Computed values

Task: estimate the vdW-DF3-opt2 result for Cs2CaI2Cl2 [I4/mmm] (remark: doubtful: the cell and its end members may not have kept one structure).
Answer: alloy formation enthalpy from the I4/mmm parent compounds Cs$_2$CaI$_4$ and Cs$_2$CaCl$_4$ 87.06 meV atom⁻¹

Q: What does PET-MAD-S 1.6 (machine-learned potential) give for Ca1 Cl3 Cs2 I1 [Immm] (remark: doubtful: the cell and its end members may not have kept one structure)?
A: The alloy formation enthalpy from the I4/mmm parent compounds Cs$_2$CaI$_4$ and Cs$_2$CaCl$_4$ is 61.14 meV atom⁻¹.